DFT results

We ran DFT (r2SCAN) on BaAuGa2Ge in I4mm and found that its abs(C_Q) for Ga is 21.2 MHz, its position of the highest-frequency peak in the gallium NQR spectrum is 11.6 MHz, its principal component of the electric field gradient at the germanium site is -1.38 ×10²¹ V/m², its electric field gradient asymmetry η at the germanium nucleus is 0.00, its abs(C_Q) for Ge is 6.56 MHz and its position of the highest-frequency peak in the germanium NQR spectrum is 1.09 MHz.
When Ca3Al3NbSi2O14 in P321 is calculated with DFT (r2SCAN), the abs(C_Q) for Al is 6.65 MHz, the position of the highest-frequency peak in the aluminum NQR spectrum is 1.99 MHz, the principal component of the electric field gradient at the niobium site is -5.48 ×10²¹ V/m², the electric field gradient asymmetry η at the niobium nucleus is 0.00, the abs(C_Q) for Nb is 42.4 MHz and the position of the highest-frequency peak in the niobium NQR spectrum is 7.07 MHz.
We ran DFT (r2SCAN) on Ba2LaSbO6 in R-3 and found that its abs(C_Q) for La is 18.7 MHz, its position of the highest-frequency peak in the lanthanum NQR spectrum is 4.01 MHz, its principal component of the electric field gradient at the antimony site is 0.20 ×10²¹ V/m², its electric field gradient asymmetry η at the antimony nucleus is 0.00, its abs(C_Q) for Sb is 2.67 MHz and its position of the highest-frequency peak in the antimony NQR spectrum is 0.802 MHz.
When Li2YbGeOS3 in Cm is calculated with DFT (r2SCAN), the abs(C_Q) for Ge is 15.0 MHz, the position of the highest-frequency peak in the germanium NQR spectrum is 2.33 MHz, the principal component of the electric field gradient at the oxygen site is 8.90 ×10²¹ V/m², the electric field gradient asymmetry η at the oxygen nucleus is 0.06, the abs(C_Q) for O is 5.51 MHz and the position of the highest-frequency peak in the oxygen NQR spectrum is 1.65 MHz.
We ran DFT (r2SCAN) on Rh2GeAs in P21/m and found that its abs(C_Q) for As is 78.1 MHz and its position of the highest-frequency peak in the arsenic NQR spectrum is 44.3 MHz.
We ran r2SCAN+U+rVV10 on Ag2PbMnBr8 in P2/m and found that its abs(C_Q) for Mn is 13.0 MHz and its position of the highest-frequency peak in the manganese NQR spectrum is 3.66 MHz.
When HfRuAl5 in P4/mmm is calculated with DFT (r2SCAN), the abs(C_Q) for Ru is 6.26 MHz and the position of the highest-frequency peak in the ruthenium NQR spectrum is 1.88 MHz.
When NbVMn in Imma is calculated with DFT (r2SCAN), the abs(C_Q) for V is 1.80 MHz, the position of the highest-frequency peak in the vanadium NQR spectrum is 0.381 MHz, the principal component of the electric field gradient at the manganese site is -2.22 ×10²¹ V/m², the electric field gradient asymmetry η at the manganese nucleus is 0.28, the abs(C_Q) for Mn is 17.7 MHz and the position of the highest-frequency peak in the manganese NQR spectrum is 5.24 MHz.
We ran r2SCAN+U on BiMnF5 in C2/c and found that its abs(C_Q) for Mn is 27.6 MHz and its position of the highest-frequency peak in the manganese NQR spectrum is 7.84 MHz.
When MnTa2Se5 in Cmcm is calculated with r2SCAN+rVV10, the abs(C_Q) for Ta is 1018 MHz and the position of the highest-frequency peak in the tantalum NQR spectrum is 217 MHz.
We ran r2SCAN+rVV10 on C2H2BF3IN in P21/c and found that its abs(C_Q) for N is 1.20 MHz, its position of the highest-frequency peak in the nitrogen NQR spectrum is 0.928 MHz, its principal component of the electric field gradient at the iodine site is 141 ×10²¹ V/m², its electric field gradient asymmetry η at the iodine nucleus is 0.06, its abs(C_Q) for I is 2338 MHz and its position of the highest-frequency peak in the iodine NQR spectrum is 701 MHz.
We ran r2SCAN+rVV10 on C11H8BrN3O in P-1 and found that its abs(C_Q) for Br is 549 MHz and its position of the highest-frequency peak in the bromine NQR spectrum is 275 MHz.